DFT results

Formula	Space group	Theory	Mean shortest distance from S to any other atom [Å]
Pb₂Ge₂S₃Te₃	#8	LDA	2.441
Pb₂LaNbS₂O₄	#25	PBEsol	2.460